Computed values

Q: What does rev-vdW-DF2 give for Bi2Se2S in R-3m?
A: The energy of formation is -0.40 eV per atom.

Q: What does DFT-r2SCAN give for half-Heusler MnCoSb?
A: The energy of formation is -0.14 eV per atom.

Task: estimate the DFT-r2SCAN result for K$_2$ZrO$_2$(O$_2$) in No. 15.
Answer: energy of formation -2.33 eV per atom

Task: estimate the DFT-r2SCAN result for RbV$_4$O$_{10}$ (rubidium vanadium oxide) in No. 12.
Answer: energy of formation -2.55 eV per atom

Q: What does DFT-r2SCAN give for Mg$_3$BeGa$_5$ intermetallic in No. 62?
A: The energy of formation is -0.07 eV per atom.

Q: What does r2SCAN+rVV10 give for Sc$_{23}$CmTe$_{12}$S$_{24}$ in No. 25?
A: The energy of formation is -1.93 eV per atom.

Task: estimate the DFT-HSE06 result for LaScO3 in R3c.
Answer: energy of formation -3.65 eV per atom

Task: estimate the DFT-r2SCAN result for Cd$_3$BeS$_4$ (cadmium beryllium sulfide) in No. 121.
Answer: energy of formation -0.88 eV per atom

Q: What does HSE06+D3 give for BaSrCuScO$_3$Se in No. 129?
A: The energy of formation is -2.70 eV per atom.

Q: What does r2SCAN+U give for FeMo$_2$O$_4$ (iron molybdenum oxide) in No. 141?
A: The energy of formation is -1.80 eV per atom.

Task: estimate the r2SCAN+D3 result for VSb$_2$I$_2$ in No. 164.
Answer: energy of formation -0.46 eV per atom

Task: estimate the DFT-r2SCAN result for ScIn2F7 in Cm.
Answer: energy of formation -3.19 eV per atom

Q: What does DFT-r2SCAN give for TiFePt$_2$ intermetallic in No. 59?
A: The energy of formation is -0.74 eV per atom.

Q: What does DFT-r2SCAN give for FeVW$_4$Se$_{12}$ (iron vanadium tungsten selenide) in No. 6?
A: The energy of formation is -0.55 eV per atom.

Task: estimate the HSEsol result for HgGa2O4 in Fd-3m.
Answer: energy of formation -1.53 eV per atom

Task: estimate the DFT-r2SCAN result for Ca$_2$Sc$_2$InO$_2$ (calcium scandium indium oxide) in No. 139.
Answer: energy of formation -1.90 eV per atom

Q: What does DFT-r2SCAN give for KMg$_2$V$_4$Si$_8$O$_{24}$ in No. 10?
A: The energy of formation is -2.89 eV per atom.

Q: What does DFT-r2SCAN give for Hf$_5$W$_3$O$_{19}$ (hafnium tungsten oxide) in No. 5?
A: The energy of formation is -3.10 eV per atom.

Q: What does DFT-r2SCAN give for TaZnGa$_2$ intermetallic in No. 119?
A: The energy of formation is -0.17 eV per atom.

Q: What does DFT-r2SCAN give for Ni₂NdGe₂ in I4/mmm?
A: The energy of formation is -0.71 eV per atom.

Task: estimate the DFT-r2SCAN result for SrAu$_2$SnS$_4$ (strontium gold tin sulfide) in No. 20.
Answer: energy of formation -0.84 eV per atom

Task: estimate the r2SCAN+rVV10 result for Nb$_2$PS$_2$ in No. 194.
Answer: energy of formation -1.17 eV per atom

Q: What does DFT-r2SCAN give for Ti$_{10}$GaSb$_6$ (titanium gallium antimonide) in No. 162?
A: The energy of formation is -0.58 eV per atom.

Task: estimate the DFT-r2SCAN result for Ag$_{15}$Pt$_2$Ir$_{15}$S$_{32}$ (silver platinum iridium sulfide) in No. 10.
Answer: energy of formation -0.39 eV per atom

Task: estimate the DFT-r2SCAN result for MgZr3CN3 in Pm-3m.
Answer: energy of formation -1.59 eV per atom

Task: estimate the r2SCAN+rVV10 result for Li$_3$Ca$_2$Rh$_9$As$_7$ (lithium calcium rhodium arsenide) in No. 174.
Answer: energy of formation -0.77 eV per atom

Q: What does DFT-r2SCAN give for CuAsTe in No. 198?
A: The energy of formation is 0.07 eV per atom.

Q: What does DFT-r2SCAN give for TlAgI$_2$ (thallium silver iodide) in No. 140?
A: The energy of formation is -0.54 eV per atom.

Task: estimate the DFT-r2SCAN result for Co5Pt4 in I4/mmm.
Answer: energy of formation -0.11 eV per atom

Q: What does r2SCAN+rVV10 give for In$_4$SnS$_8$ (indium tin sulfide) in No. 160?
A: The energy of formation is -0.70 eV per atom.

Task: estimate the DFT-r2SCAN result for CsBe4P3 in P4/mmm.
Answer: energy of formation -0.46 eV per atom

Q: What does DFT-r2SCAN give for InAl3N4 in Cm?
A: The energy of formation is -1.16 eV per atom.